Co2MnSi0.25Sn0.75 in Fm-3m, random alloy / DFT (r2SCAN) / site-averaged size of the atomic-sphere spin moment on cobalt 1.05 Bohr magnetons / site-averaged size of the atomic-sphere spin moment on manganese 3.29 Bohr magnetons / site-averaged size of the atomic-sphere spin moment on tin 0.05 Bohr magnetons / site-averaged size of the atomic-sphere spin moment on silicon 0.07 Bohr magnetons
FeₓCo₁₋ₓSi (x = 0.25) in P2₁3, statistically disordered mixed crystal / DFT (r2SCAN) / site-averaged size of the atomic-sphere spin moment on cobalt 0.29 Bohr magnetons / site-averaged size of the atomic-sphere spin moment on iron 0.86 Bohr magnetons
GaₓMn₁₋ₓSb (x = 0.933) in F-43m, statistically disordered mixed crystal / r²SCAN+rVV10 / site-averaged size of the atomic-sphere spin moment on manganese 4.10 Bohr magnetons
LaCuₓAl₁₋ₓO₃ (x = 0.5) in R-3c, statistically disordered mixed crystal / DFT (r2SCAN) / site-averaged size of the atomic-sphere spin moment on copper 0.86 Bohr magnetons / site-averaged size of the atomic-sphere spin moment on oxygen 0.06 Bohr magnetons
AlₓMn₁₋ₓAs (x = 0.633) in F-43m, statistically disordered mixed crystal / DFT (r2SCAN) / site-averaged size of the atomic-sphere spin moment on manganese 3.90 Bohr magnetons / site-averaged size of the atomic-sphere spin moment on arsenic 0.09 Bohr magnetons
(SbₓCr₁₋ₓ)₂S₃ (x = 0.9585) in Pnma, statistically disordered mixed crystal / r²SCAN+rVV10 / site-averaged size of the atomic-sphere spin moment on chromium 2.74 Bohr magnetons
NiWₓMo₁₋ₓO₄ (x = 0.25) in P2/c, statistically disordered mixed crystal / r²SCAN+U / site-averaged size of the atomic-sphere spin moment on nickel 1.69 Bohr magnetons
TiₓIr₁₋ₓO₂ (x = 0.875) in Pbca, statistically disordered mixed crystal / DFT (r2SCAN) / site-averaged size of the atomic-sphere spin moment on iridium 0.42 Bohr magnetons
YCrₓP₁₋ₓO₄ (x = 0.75) in I4₁22, statistically disordered mixed crystal / r²SCAN+U / site-averaged size of the atomic-sphere spin moment on chromium 0.79 Bohr magnetons
GdYBiO₂ in I4/mmm, statistically disordered mixed crystal / DFT (r2SCAN) / site-averaged size of the atomic-sphere spin moment on gadolinium 6.85 Bohr magnetons
Ca₄Ir₀.₅Pd₀.₅O₆ in R-3c, statistically disordered mixed crystal / DFT (r2SCAN) / site-averaged size of the atomic-sphere spin moment on iridium 0.46 Bohr magnetons
Sr₂V₀.₅Sn₀.₅O₄ in I4/mmm, statistically disordered mixed crystal / r²SCAN+U / site-averaged size of the atomic-sphere spin moment on vanadium 0.79 Bohr magnetons
PbₓRh₁₋ₓO₂ (x = 0.75) in P4₂/mnm, statistically disordered mixed crystal / DFT (r2SCAN) / site-averaged size of the atomic-sphere spin moment on rhodium 0.52 Bohr magnetons
MoₓSn₁₋ₓO₂ (x = 0.75) in P4₂/mnm, statistically disordered mixed crystal / r²SCAN+U / site-averaged size of the atomic-sphere spin moment on molybdenum 1.19 Bohr magnetons
CaSn0.75Ru0.25O3 in Pnma, random alloy / DFT (r2SCAN) / site-averaged size of the atomic-sphere spin moment on ruthenium 1.14 Bohr magnetons
CoRhMnAl in Fm-3m, statistically disordered mixed crystal / DFT (r2SCAN) / site-averaged size of the atomic-sphere spin moment on cobalt 1.18 Bohr magnetons / site-averaged size of the atomic-sphere spin moment on rhodium 0.19 Bohr magnetons / site-averaged size of the atomic-sphere spin moment on manganese 3.33 Bohr magnetons / site-averaged size of the atomic-sphere spin moment on aluminum 0.08 Bohr magnetons
(BaₓCa₁₋ₓ)₂CuO₃ (x = 0.9) in Immm, statistically disordered mixed crystal / DFT (r2SCAN) / site-averaged size of the atomic-sphere spin moment on copper 0.42 Bohr magnetons
Cr₃Ge₀.₂₅Ir₀.₇₅ in Pm-3n, statistically disordered mixed crystal / DFT (r2SCAN) / site-averaged size of the atomic-sphere spin moment on chromium 2.25 Bohr magnetons
NbₓCr₁₋ₓB₂ (x = 0.25) in P6/mmm, statistically disordered mixed crystal / DFT (r2SCAN) / site-averaged size of the atomic-sphere spin moment on chromium 2.06 Bohr magnetons
Al₃CoC₃ in R-3m, statistically disordered mixed crystal / DFT (r2SCAN) / site-averaged size of the atomic-sphere spin moment on cobalt 1.39 Bohr magnetons
CaNi1.5Co0.5Ge2 in I4/mmm, random alloy / DFT (r2SCAN) / site-averaged size of the atomic-sphere spin moment on cobalt 1.11 Bohr magnetons / site-averaged size of the atomic-sphere spin moment on nickel 0.15 Bohr magnetons
Mo0.762V0.238Si2 in P6222, random alloy / DFT (r2SCAN) / site-averaged size of the atomic-sphere spin moment on vanadium 0.16 Bohr magnetons
MnPt₁₋ₓIrₓ (x = 0.5) in P4/mmm, statistically disordered mixed crystal / DFT (r2SCAN) / site-averaged size of the atomic-sphere spin moment on manganese 3.77 Bohr magnetons
Cr0.75Mn0.25Au4 in I4/m, random alloy / DFT (r2SCAN) / site-averaged size of the atomic-sphere spin moment on chromium 3.78 Bohr magnetons / site-averaged size of the atomic-sphere spin moment on manganese 4.33 Bohr magnetons
NiₓCu₁₋ₓO (x = 0.625) in Fm-3m, statistically disordered mixed crystal / r²SCAN+U / site-averaged size of the atomic-sphere spin moment on copper 0.59 Bohr magnetons / site-averaged size of the atomic-sphere spin moment on nickel 1.64 Bohr magnetons
Ca(VₓSc₁₋ₓ)₂O₄ (x = 0.625) in P2₁/c, statistically disordered mixed crystal / r²SCAN+U / site-averaged size of the atomic-sphere spin moment on vanadium 1.50 Bohr magnetons
BₓMn₁₋ₓN (x = 0.967) in P6₃/mmc, statistically disordered mixed crystal / r²SCAN+rVV10 (remark: The cell didn't keep the structure that is given, since its atoms moved up to 1.1 Å from their sites, so its values are those of a distorted form) / site-averaged size of the atomic-sphere spin moment on manganese 2.94 Bohr magnetons
LaTiₓRh₁₋ₓO₃ (x = 0.25) in Pnma, statistically disordered mixed crystal / r²SCAN+U / site-averaged size of the atomic-sphere spin moment on rhodium 0.24 Bohr magnetons
Cu₂Mg₀.₂₅Mn₀.₇₅SiSe₄ in Pmn2₁, statistically disordered mixed crystal / DFT (r2SCAN) / site-averaged size of the atomic-sphere spin moment on manganese 4.27 Bohr magnetons
MnₓFe₁₋ₓSiO₃ (x = 0.75) in P2₁/c, statistically disordered mixed crystal / r²SCAN+U / site-averaged size of the atomic-sphere spin moment on manganese 4.18 Bohr magnetons / site-averaged size of the atomic-sphere spin moment on iron 3.42 Bohr magnetons
Zn(VₓAl₁₋ₓ)₂O₄ (x = 0.75) in I4₁/a, statistically disordered mixed crystal / r²SCAN+U / site-averaged size of the atomic-sphere spin moment on vanadium 1.50 Bohr magnetons
NbₓTa₁₋ₓS₂ (x = 0.75) in P6₃/mmc, statistically disordered mixed crystal / r²SCAN+rVV10 / site-averaged size of the atomic-sphere spin moment on niobium 0.28 Bohr magnetons / site-averaged size of the atomic-sphere spin moment on tantalum 0.19 Bohr magnetons